## yttrium tantalate [#14]
r²SCAN results
main component V_zz of the EFG tensor at Y: 14.5 ×10²¹ V/m²
quadrupole asymmetry parameter for yttrium: 0.33
main component V_zz of the EFG tensor at Ta: -32.4 ×10²¹ V/m²
quadrupole asymmetry parameter for tantalum: 0.31
absolute value of the nuclear quadrupole coupling constant of tantalum: 2483 MHz
highest Ta NQR frequency: 527 MHz